First-principles data

According to PBEsol+D3(BJ), Cu4Zn2SnGeSe8 (C2) (remark: doubtful: it includes the strain energy of another functional's geometry) has a mixing energy relative to Cu2ZnSnSe4 and Cu2ZnGeSe4 in the I-4 structure of 2.972 meV/atom.